Computed values

Ga-Zn-O in the amorphous phase (Ga:Zn at. ratio 1:1), O atom (of a hydroxyl; neighbours Ga at 1.90 Å (which has 4 O), Zn at 2.14 Å (4 O), Zn at 2.33 Å (4 O); H at 0.989 Å; 0.99 Å from the defect) at interstitial H (charge +1; as a hydroxyl; nearest metals Ga at 2.4 Å, Ga at 2.6 Å, Zn at 2.6 Å, Zn at 2.6 Å and Zn at 2.6 Å)
functional: r2SCAN with a full core hole
remark: such values missed their lab check; a learned potential made the glass; includes a lasting rearrangement of the glass
O K-edge onset energy relative to that of the same atom in the defect-free cell: 1.93 eV
change in oxygen K-edge X-ray absorption centroid energy from that of the same atom without the defect: 1.09 eV

amorphous In-Ga-Zn oxide (In:Ga:Zn = 1:2:1), O atom (of a hydroxyl; neighbours In at 2.17 Å (which has 5 O), In at 2.26 Å (6 O), Zn at 2.26 Å (5 O); H at 0.971 Å; 0.97 Å from the defect) at interstitial H (charge +1; as a hydroxyl; nearest metals In at 2.6 Å, Zn at 2.7 Å, In at 2.8 Å, Zn at 2.9 Å and In at 3.0 Å)
functional: LAK with a full core hole on r2SCAN geometries
remark: such values missed their lab check; a learned potential made the glass
O K-edge onset energy relative to that of the same atom in the defect-free cell: 2.04 eV
change in oxygen K-edge X-ray absorption centroid energy from that of the same atom without the defect: 0.73 eV

low-density amorphous structure of InGaZnO4 at 5.24 grams per cubic centimetre, O atom (neighbours Ga at 1.87 Å (which has 4 O), Zn at 1.89 Å (3 O), Zn at 2.06 Å (4 O), Zn at 2.12 Å (4 O); 3.26 Å from the defect) at an O vacancy (charge +2; the missing O was bonded to 2 Ga and 2 Zn; nearest metals Zn at 1.8 Å, Zn at 2.5 Å, Ga at 2.5 Å, Ga at 2.6 Å and Zn at 3.5 Å)
functional: r2SCAN with a full core hole
remark: such values missed their lab check; a learned potential made the glass; includes a lasting rearrangement of the glass
O K-edge onset energy relative to that of the same atom in the defect-free cell: -0.02 eV
change in oxygen K-edge X-ray absorption centroid energy from that of the same atom without the defect: 0.41 eV

a-InGaZnO (In:Ga:Zn = 2:3:1), O atom (of a hydroxyl; neighbours In at 2.20 Å (which has 6 O), In at 2.22 Å (6 O); H at 0.974 Å; 0.97 Å from the defect) at interstitial H (charge +1; as a hydroxyl; nearest metals Ga at 2.6 Å, In at 2.7 Å, In at 2.7 Å, Zn at 3.2 Å and Ga at 3.2 Å)
functional: r2SCAN with a full core hole
remark: such values missed their lab check; a learned potential made the glass; includes a lasting rearrangement of the glass
O K-edge onset energy relative to that of the same atom in the defect-free cell: 1.57 eV
change in oxygen K-edge X-ray absorption centroid energy from that of the same atom without the defect: 0.72 eV

Ga-Zn-O in the amorphous phase (Ga:Zn at. ratio 2:1), O atom (neighbours Ga at 1.85 Å (which has 4 O), Zn at 1.94 Å (4 O), Zn at 2.09 Å (4 O), Zn at 2.14 Å (2 O); 2.93 Å from the defect) at an O vacancy (charge 0; the missing O was bonded to 1 Ga and 2 Zn; nearest metals Zn at 1.3 Å, Ga at 1.8 Å, Zn at 2.8 Å, Ga at 3.0 Å and Zn at 3.1 Å)
functional: r2SCAN with a full core hole
remark: such values missed their lab check; a learned potential made the glass; includes a lasting rearrangement of the glass
O K-edge onset energy relative to that of the same atom in the defect-free cell: 0.05 eV
change in oxygen K-edge X-ray absorption centroid energy from that of the same atom without the defect: -0.24 eV

amorphous In-Zn oxide (In:Zn = 1:5), hydroxyl's O at interstitial H (charge +1)
functional: r2SCAN with a full core hole
remark: such values missed their lab check; a learned potential made the glass; some sites include a lasting rearrangement of the glass
E_onset(defect) − E_onset(defect-free) for the O K edge of the same atom, averaged over 27 sites: 1.59 eV
ΔE_onset (O K-edge XAS, same atom with defect minus without, min over 27 sites): 0.64 eV
defect-induced shift of the O K-edge XAS onset for the same atom (highest of 27 sites): 2.21 eV
site-to-site variation in the shift of the oxygen K-edge onset (1σ, 27 sites): 0.36 eV
avg. O K-edge XAS ΔE_onset (6 sites bonded to 1 In + 2 Zn, ref. same atom without defect): 1.78 eV
mean O K-edge threshold shift with respect to the defect-free structure at the same site, 19 sites bonded to 3 Zn: 1.54 eV

amorphous In-Ga oxide (In:Ga = 1:2), O atom (neighbours Ga at 1.91 Å (which has 4 O), Ga at 1.93 Å (5 O), In at 2.05 Å (5 O); 1.44 Å from the defect) at an O vacancy (charge +2; the missing O was bonded to 1 In and 2 Ga; nearest metals Ga at 1.7 Å, Ga at 2.0 Å, In at 2.5 Å, Ga at 3.0 Å and Ga at 3.0 Å)
functional: r2SCAN with a full core hole
remark: such values missed their lab check; a learned potential made the glass
O K-edge onset energy relative to that of the same atom in the defect-free cell: 0.51 eV
change in oxygen K-edge X-ray absorption centroid energy from that of the same atom without the defect: -0.03 eV

a-InGaZnO (In:Ga:Zn = 3:1:1), O atom (of those within 4 Å) whose 1s level changes most at an O vacancy (charge +2)
functional: LAK with a full core hole on r2SCAN geometries
remark: such values missed their lab check; a learned potential made the glass; some sites aren't minima in HSE06; some sites include a lasting rearrangement of the glass
mean O K-edge threshold shift with respect to the defect-free structure at the same site, 4 sites bonded to 3 In: -0.13 eV
mean O K-edge threshold shift with respect to the defect-free structure at the same site, 4 sites bonded to 4 In: -0.48 eV
site-matched ΔE0 of the O K edge onset relative to the pristine host, averaged over 5 sites bonded to 1 In, 1 Ga and 1 Zn: -0.51 eV
first-moment (centroid) shift ΔE of the O K-edge absorption versus the same atom in the defect-free host, mean for 34 sites: -0.11 eV
first-moment (centroid) shift ΔE of the O K-edge absorption versus the same atom in the defect-free host, lowest of 34 sites: -0.38 eV
O K-edge absorption centroid shift relative to the same atom without the defect, maximum over 34 sites: 0.22 eV

amorphous In-Ga-Zn oxide (In:Ga:Zn = 2:1:3), O atom (neighbours Zn at 1.91 Å (which has 4 O), Zn at 1.93 Å (4 O), Zn at 1.96 Å (4 O); 3.11 Å from the defect) at an O vacancy (charge +2; the missing O was bonded to 2 In and 2 Zn; nearest metals Zn at 1.8 Å, In at 2.6 Å, Zn at 2.6 Å, In at 2.7 Å and In at 3.4 Å)
functional: r2SCAN with half a core hole
remark: such values missed their lab check; a learned potential made the glass; includes a lasting rearrangement of the glass
O K-edge onset energy relative to that of the same atom in the defect-free cell: -0.47 eV
change in oxygen K-edge X-ray absorption centroid energy from that of the same atom without the defect: -0.21 eV

a-InGaZnO (In:Ga:Zn = 2:1:1), O atom (neighbours Zn at 1.91 Å (which has 4 O), In at 2.09 Å (5 O), In at 2.16 Å (6 O), Ga at 2.31 Å (4 O); 2.34 Å from the defect) at an O vacancy (charge 0; the missing O was bonded to 1 In, 1 Ga and 2 Zn; nearest metals In at 1.5 Å, Ga at 1.8 Å, Zn at 1.8 Å, Zn at 2.8 Å and Ga at 3.7 Å)
functional: r2SCAN with half a core hole
remark: such values missed their lab check; a learned potential made the glass
O K-edge onset energy relative to that of the same atom in the defect-free cell: -0.64 eV
change in oxygen K-edge X-ray absorption centroid energy from that of the same atom without the defect: -0.48 eV

In-Zn-O in the amorphous phase (In:Zn at. ratio 1:1), O atom (neighbours Zn at 2.04 Å (which has 5 O), In at 2.11 Å (6 O), In at 2.18 Å (3 O), In at 2.23 Å (6 O); 3.4 Å from the defect) at an O vacancy (charge 0; the missing O was bonded to 2 In and 2 Zn; nearest metals In at 1.4 Å, Zn at 1.7 Å, In at 2.6 Å, Zn at 2.7 Å and Zn at 3.0 Å)
functional: LAK with a full core hole on r2SCAN geometries
remark: such values missed their lab check; a learned potential made the glass; it may ionize in a larger cell
O K-edge onset energy relative to that of the same atom in the defect-free cell: -0.22 eV
change in oxygen K-edge X-ray absorption centroid energy from that of the same atom without the defect: 0.20 eV

In-Zn-O in the amorphous phase (In:Zn at. ratio 1:2), O atom (neighbours Zn at 1.89 Å (which has 3 O), Zn at 1.96 Å (4 O), Zn at 2.00 Å (4 O), Zn at 2.05 Å (4 O); 3.11 Å from the defect) at an O vacancy (charge 0; the missing O was bonded to 2 In and 2 Zn; nearest metals In at 1.5 Å, Zn at 1.9 Å, Zn at 2.4 Å, In at 2.5 Å and Zn at 2.9 Å)
functional: r2SCAN with half a core hole
remark: such values missed their lab check; a learned potential made the glass; includes a lasting rearrangement of the glass
O K-edge onset energy relative to that of the same atom in the defect-free cell: -0.46 eV
change in oxygen K-edge X-ray absorption centroid energy from that of the same atom without the defect: -0.06 eV

In-Zn-O in the amorphous phase (In:Zn at. ratio 5:1), O atom (of those within 4 Å) whose 1s level changes most at an O vacancy (charge +2)
functional: LAK with a full core hole on r2SCAN geometries
remark: such values missed their lab check; a learned potential made the glass; some sites aren't minima in HSE06; some sites include a lasting rearrangement of the glass
defect-induced shift of the O K-edge XAS onset for the same atom (highest of 34 sites): 0.42 eV
site-to-site variation in the shift of the oxygen K-edge onset (1σ, 34 sites): 0.42 eV
avg. O K-edge XAS ΔE_onset (4 sites bonded to 2 In + 1 Zn, ref. same atom without defect): -0.35 eV
mean O K-edge threshold shift with respect to the defect-free structure at the same site, 7 sites bonded to 3 In: -0.73 eV
avg. O K-edge XAS ΔE_onset (8 sites bonded to 3 In + 1 Zn, ref. same atom without defect): -0.14 eV
mean O K-edge threshold shift with respect to the defect-free structure at the same site, 13 sites bonded to 4 In: -0.11 eV

Ga-Zn-O in the amorphous phase (Ga:Zn at. ratio 1:2), O atom (neighbours Zn at 1.85 Å (which has 3 O), Ga at 1.87 Å (4 O), Ga at 1.91 Å (4 O); 1.99 Å from the defect) at an O vacancy (charge +2; the missing O was bonded to 1 Ga and 2 Zn; nearest metals Zn at 1.8 Å, Ga at 1.9 Å, Zn at 2.2 Å, Ga at 3.1 Å and Zn at 3.4 Å)
functional: r2SCAN with a full core hole
remark: such values missed their lab check; a learned potential made the glass; includes a lasting rearrangement of the glass
O K-edge onset energy relative to that of the same atom in the defect-free cell: 0.29 eV
change in oxygen K-edge X-ray absorption centroid energy from that of the same atom without the defect: 0.00 eV

a-InGaZnO (In:Ga:Zn = 1:1:2), O atom (neighbours Ga at 1.79 Å (which has 4 O), Zn at 1.97 Å (4 O), In at 2.06 Å (5 O); 2.7 Å from the defect) at an O vacancy (charge +2; the missing O was bonded to 2 Ga and 1 Zn; nearest metals Zn at 2.6 Å, Ga at 2.9 Å, Ga at 3.0 Å, Zn at 3.1 Å and Zn at 3.2 Å)
functional: LAK with a full core hole on r2SCAN geometries
remark: such values missed their lab check; a learned potential made the glass; includes a lasting rearrangement of the glass
O K-edge onset energy relative to that of the same atom in the defect-free cell: 0.02 eV
change in oxygen K-edge X-ray absorption centroid energy from that of the same atom without the defect: -0.13 eV

amorphous Ga2O3 (a-Ga2O3), O atom (neighbours Ga at 1.82 Å (which has 4 O), Ga at 1.84 Å (5 O), Ga at 2.34 Å (4 O); 2.8 Å from the defect) at an O vacancy (charge 0; the missing O was bonded to 3 Ga; nearest metals Ga at 1.7 Å, Ga at 1.7 Å, Ga at 2.1 Å, Ga at 3.1 Å and Ga at 3.2 Å)
functional: LAK with a full core hole on r2SCAN geometries
remark: such values missed their lab check; a learned potential made the glass
O K-edge onset energy relative to that of the same atom in the defect-free cell: -0.62 eV
change in oxygen K-edge X-ray absorption centroid energy from that of the same atom without the defect: -0.49 eV

a-InGaZnO (In:Ga:Zn = 3:2:1), O atom (neighbours Ga at 1.84 Å (which has 4 O), Zn at 1.96 Å (4 O), In at 2.04 Å (4 O); 2.72 Å from the defect) at an O vacancy (charge +2; the missing O was bonded to 2 In and 1 Zn; nearest metals In at 2.3 Å, In at 2.6 Å, Zn at 2.8 Å, Ga at 2.9 Å and Ga at 3.4 Å)
functional: r2SCAN with a full core hole
remark: such values missed their lab check; a learned potential made the glass
O K-edge onset energy relative to that of the same atom in the defect-free cell: -0.67 eV
change in oxygen K-edge X-ray absorption centroid energy from that of the same atom without the defect: -0.19 eV

Ga-Zn-O in the amorphous phase (Ga:Zn at. ratio 5:1), O atom (of a hydroxyl; neighbours Ga at 2.06 Å (which has 6 O), Zn at 2.07 Å (4 O), Ga at 2.25 Å (5 O); H at 0.971 Å; 0.97 Å from the defect) at interstitial H (charge +1; as a hydroxyl; nearest metals Ga at 2.3 Å, Zn at 2.3 Å, Ga at 2.6 Å, Ga at 2.7 Å and Ga at 2.8 Å)
functional: r2SCAN with a full core hole
remark: such values missed their lab check; a learned potential made the glass; includes a lasting rearrangement of the glass
O K-edge onset energy relative to that of the same atom in the defect-free cell: 1.07 eV
change in oxygen K-edge X-ray absorption centroid energy from that of the same atom without the defect: 0.73 eV

a-InGaZnO (In:Ga:Zn = 2:1:2), O atom (neighbours Zn at 2.05 Å (which has 4 O), In at 2.08 Å (4 O), In at 2.10 Å (6 O), In at 2.17 Å (5 O); 2.25 Å from the defect) at an O vacancy (charge +2; the missing O was bonded to 1 In and 3 Zn; nearest metals Zn at 1.9 Å, Zn at 2.4 Å, Zn at 2.4 Å, In at 2.6 Å and Zn at 3.1 Å)
functional: r2SCAN with half a core hole
remark: such values missed their lab check; a learned potential made the glass
O K-edge onset energy relative to that of the same atom in the defect-free cell: 0.33 eV
change in oxygen K-edge X-ray absorption centroid energy from that of the same atom without the defect: -0.09 eV

Ga-Zn-O in the amorphous phase (Ga:Zn at. ratio 1:5), O atom (neighbours Ga at 1.82 Å (which has 4 O), Zn at 1.93 Å (4 O), Zn at 1.96 Å (3 O); 2.5 Å from the defect) at an O vacancy (charge 0; the missing O was bonded to 1 Ga and 3 Zn; nearest metals Zn at 1.5 Å, Zn at 1.6 Å, Zn at 1.6 Å, Ga at 2.6 Å and Zn at 3.2 Å)
functional: r2SCAN with a full core hole
remark: such values missed their lab check; a learned potential made the glass
O K-edge onset energy relative to that of the same atom in the defect-free cell: -0.59 eV
change in oxygen K-edge X-ray absorption centroid energy from that of the same atom without the defect: 0.08 eV

a-InGaZnO (In:Ga:Zn = 1:4:1), O atom (neighbours Ga at 1.85 Å (which has 4 O), Ga at 1.88 Å (4 O), Ga at 1.89 Å (5 O); 3.83 Å from the defect) at an O vacancy (charge +2; the missing O was bonded to 1 In and 2 Ga; nearest metals Ga at 2.1 Å, In at 2.1 Å, Ga at 2.6 Å, Ga at 3.0 Å and In at 3.5 Å)
functional: r2SCAN with a full core hole
remark: such values missed their lab check; a learned potential made the glass
O K-edge onset energy relative to that of the same atom in the defect-free cell: 0.36 eV
change in oxygen K-edge X-ray absorption centroid energy from that of the same atom without the defect: -0.27 eV

In-Zn-O in the amorphous phase (In:Zn at. ratio 1:3), O atom (neighbours Zn at 1.90 Å (which has 4 O), Zn at 2.01 Å (4 O), Zn at 2.02 Å (4 O), In at 2.08 Å (5 O); 2.39 Å from the defect) at an O vacancy (charge +2; the missing O was bonded to 2 In and 2 Zn; nearest metals Zn at 2.1 Å, Zn at 2.5 Å, In at 2.5 Å, Zn at 2.9 Å and In at 2.9 Å)
functional: r2SCAN with a full core hole
remark: such values missed their lab check; a learned potential made the glass; includes a lasting rearrangement of the glass
O K-edge onset energy relative to that of the same atom in the defect-free cell: -0.17 eV
change in oxygen K-edge X-ray absorption centroid energy from that of the same atom without the defect: 0.19 eV

In-Zn-O in the amorphous phase (In:Zn at. ratio 2:1), O atom (of a hydroxyl; neighbours Zn at 1.99 Å (which has 4 O), In at 2.15 Å (5 O), Zn at 2.32 Å (5 O); H at 0.987 Å; 0.99 Å from the defect) at interstitial H (charge +1; as a hydroxyl; nearest metals Zn at 2.3 Å, Zn at 2.4 Å, In at 2.7 Å, Zn at 2.9 Å and In at 2.9 Å)
functional: r2SCAN with half a core hole
remark: such values missed their lab check; a learned potential made the glass
O K-edge onset energy relative to that of the same atom in the defect-free cell: 2.20 eV
change in oxygen K-edge X-ray absorption centroid energy from that of the same atom without the defect: 1.36 eV